| Formula | Space group | Case | Functional | Result | expt. |
|---|---|---|---|---|---|
| Zr₈NiPdGa₂ | P422 | - | DFT-HSE06 | energy of formation -0.44 eV/atom | - |
| NaRbLa₂O₄ | P6̄m2 | - | OFR2 | energy of formation -2.71 eV/atom | - |
| SrMgO4 | C2 | - | RS-DDH | calculated band gap 6.02 eV | - |
| TiAu₄ | I4/m | -1.5% uniaxial strain along [110] | DFT-r2SCAN | lattice constant c 4.016 Å; density 16.42 g/cm³; mean distance to the nearest neighbour 2.810 Å; shortest distance from Au to its first shell of neighbours 2.801 Å; longest distance from Au to its first shell of neighbours 3.037 Å; mean transverse strain 0.601 % | unstrained TiAu4 (tI10, I4/m): a = 6.485, c = 4.002 Å |